Computed values

Task: estimate the PBEsol result for SrHOCl [P6₃mc, #186].
Answer: theoretical energy gap 4.96 eV

Q: What does r2SCAN+rVV10 give for TcCl₆ [P-31m, #162]?
A: The V/N is 22.8 Å^3/atom.